First-principles data

## orthorhombic Zn₃Se₂O (Cmc2₁)
GGA-PBEsol results
remark: doubtful
direction-averaged optical dielectric constant: 7.133
mean phonon thermal conductivity κph at a temperature of 300 K: 8.178 W m⁻¹ K⁻¹
average lattice thermal conductivity of the isotopically pure crystal at 300 K: 8.509 W m⁻¹ K⁻¹
long-wavelength refractive index n∞ averaged over polarisation directions: 2.671

## triclinic Cs₂Zn₃Zr₂S₈ (P1̄)
r²SCAN results
direction-averaged optical dielectric constant: 4.988
long-wavelength refractive index n∞ averaged over polarisation directions: 2.233

## Mg2CdZnSe2S2 (Cm)
GGA-PBEsol results
direction-averaged optical dielectric constant: 5.526
long-wavelength refractive index n∞ averaged over polarisation directions: 2.351

## Rb2CaMgAs2 (P-4m2)
SOGGA results
remark: doubtful
direction-averaged optical dielectric constant: 6.631
long-wavelength refractive index n∞ averaged over polarisation directions: 2.575

## rhombohedral HfSi₅C₆ (R3), biaxially strained by +3% in the (0001) plane
r2SCAN+D3(BJ) results
direction-averaged optical dielectric constant: 8.027
long-wavelength refractive index n∞ averaged over polarisation directions: 2.833
ne − no: 0.051

## tetragonal Hg₂SiS₄ (I4̄)
GGA-PBEsol results
direction-averaged optical dielectric constant: 7.767
long-wavelength refractive index n∞ averaged over polarisation directions: 2.787

## Cs3KPb4O6 (R3)
GGA-PBEsol results
direction-averaged optical dielectric constant: 4.828
long-wavelength refractive index n∞ averaged over polarisation directions: 2.197
ne − no: 0.008

## monoclinic ordered InCl₀.₄Br₀.₆ (C2/m)
r²SCAN results
direction-averaged optical dielectric constant: 5.657
long-wavelength refractive index n∞ averaged over polarisation directions: 2.378

## orthorhombic K₃TaS₂Se₂ (Fmm2)
r2SCAN+D3(BJ) results
direction-averaged optical dielectric constant: 3.716
long-wavelength refractive index n∞ averaged over polarisation directions: 1.928

## triclinic AgInBr₂I₂ (P1)
r2SCAN+D3(BJ)-ATM results
direction-averaged optical dielectric constant: 3.662
long-wavelength refractive index n∞ averaged over polarisation directions: 1.913

## tetragonal ScAl₄Sb₄P (I4̄)
r²SCAN results
direction-averaged optical dielectric constant: 10.08
long-wavelength refractive index n∞ averaged over polarisation directions: 3.175

## rhombohedral LuAl₃O₆ (R3)
r2SCAN+D3(BJ)-ATM results
direction-averaged optical dielectric constant: 3.447
long-wavelength refractive index n∞ averaged over polarisation directions: 1.857
ne − no: -0.034

## rhombohedral CsBiSe₂ (R3m)
r²SCAN results
direction-averaged optical dielectric constant: 8.029
long-wavelength refractive index n∞ averaged over polarisation directions: 2.834

## triclinic Y₄AlGa₃O₁₂ (P1̄)
GGA-PBEsol results
direction-averaged optical dielectric constant: 4.462
long-wavelength refractive index n∞ averaged over polarisation directions: 2.112

## FrAgS (Cmcm)
r2SCAN+D3(BJ) results
direction-averaged optical dielectric constant: 4.139
long-wavelength refractive index n∞ averaged over polarisation directions: 2.034

## monoclinic SrCa₂PbTe₃Se (Pm)
GGA-PBEsol results
direction-averaged optical dielectric constant: 8.140
long-wavelength refractive index n∞ averaged over polarisation directions: 2.853